Computed values

sodium lithium copper hydride (NaLi₂CuH₄) in I4̄2m, tetragonal was studied in HSE06, where its net magnetic moment μ equals 0.00 μB/atom. Within r²SCAN, Tl₂ZnSiTe₄ in I4̄2m, tetragonal is found to have a net magnetic moment μ of 0.00 μB/atom. platinum silicide (Pt₆Si₅) in P2₁/m, monoclinic was studied in r²SCAN, where its net magnetic moment μ equals 0.00 μB/atom. Within r²SCAN, Zr4B6S in P-6m2 is found to have a net magnetic moment μ of 0.00 μB/atom. Within r²SCAN, cesium rhenium oxide (CsReO₄) in Pnma, orthorhombic is found to have a net magnetic moment μ of 0.00 μB/atom. the Y-Pt-Al compound Y₂Pt₃Al₅ in Cmc2₁, orthorhombic was studied in r²SCAN, where its net magnetic moment μ equals 0.00 μB/atom. LaAuO2 in P63/mmc was studied in r²SCAN, where its net magnetic moment μ equals 0.00 μB/atom. Within r²SCAN, BaRhGeH in P4/nmm is found to have a net magnetic moment μ of 0.00 μB/atom. lanthanum bismuth iron oxide (La₂BiFe₃O₉) in P3c1, trigonal was studied in r2SCAN+U, where its net magnetic moment μ equals 0.00 μB/atom. Sc3Au3Sb4 in I-43d was studied in r2SCAN+rVV10, where its net magnetic moment μ equals 0.00 μB/atom. the Ti-Pd-Pb compound TiPdPb in P4̄, tetragonal was studied in r²SCAN, where its net magnetic moment μ equals 0.00 μB/atom. ordered In₀.₅Ga₀.₅Te₀.₅Se₀.₅ in R3m, rhombohedral was studied in r²SCAN, where its net magnetic moment μ equals 0.00 μB/atom. Within r²SCAN, the Fe-Co-Cu compound Fe₈Co₇Cu in Pm3̄m, cubic is found to have a net magnetic moment μ of 2.30 μB/atom. strontium molybdenum oxide (SrMoO₄) in P2₁/c, monoclinic was studied in r2SCAN+U, where its net magnetic moment μ equals 0.00 μB/atom. BPH4 in P31 was studied in r2SCAN+rVV10, where its net magnetic moment μ equals 0.00 μB/atom. In4Te7Se3 in Pm was studied in r2SCAN+rVV10, where its net magnetic moment μ equals 0.00 μB/atom. Within r2SCAN+rVV10, Ag₃Ru₄Te₉Br in P2₁, monoclinic is found to have a net magnetic moment μ of 0.00 μB/atom. Within r2SCAN+rVV10, skippenite (Bi2TeSe2) in R-3m is found to have a net magnetic moment μ of 0.00 μB/atom. KNaTaWO₆ in P4bm, tetragonal was studied in r²SCAN, where its net magnetic moment μ equals 0.00 μB/atom. Within r2SCAN+rVV10, ThMg4As4 in R-3m is found to have a net magnetic moment μ of 0.00 μB/atom. Within HSE06, radium copper oxide (RaCu₂O₄) in Cmmm, orthorhombic is found to have a net magnetic moment μ of 0.00 μB/atom. magnesium tin antimonide (Mg₂SnSb₂) in P3̄m1, trigonal was studied in r2SCAN+rVV10, where its net magnetic moment μ equals 0.00 μB/atom. lithium magnesium hafnium nitride (Li₃MgHf₁₂N₁₆) in C2/m, monoclinic was studied in r²SCAN, where its net magnetic moment μ equals 0.00 μB/atom. Within r2SCAN+rVV10, beryllium tin phosphide (BeSnP₂) in I4̄2d, tetragonal is found to have a net magnetic moment μ of 0.00 μB/atom. YSbO₄ in C2/c, monoclinic was studied in r²SCAN, where its net magnetic moment μ equals 0.00 μB/atom. TiTa3Te3I5 in R3m was studied in r2SCAN+rVV10, where its net magnetic moment μ equals 0.00 μB/atom. tantalum iridium gallium arsenide (Ta₂Ir₂GaAs) in I4̄2d, tetragonal was studied in HSE06, where its net magnetic moment μ equals 0.00 μB/atom. Ag2BeSiTe4 in I-42m was studied in HSE06+D3, where its net magnetic moment μ equals 0.00 μB/atom. Within rev-vdW-DF2, La2O2Te5 in Cmcm is found to have a net magnetic moment μ of 0.00 μB/atom. ordered AgGeSbSe₂.₅S₀.₅ in P2₁, monoclinic was studied in r²SCAN, where its net magnetic moment μ equals 0.00 μB/atom. ordered Mg₀.₅Zn₀.₅S in P4̄m2, tetragonal was studied in r2SCAN+rVV10, where its net magnetic moment μ equals 0.00 μB/atom. Within HSEsol, CdAlSiAs3 in I-42d is found to have a net magnetic moment μ of 0.00 μB/atom.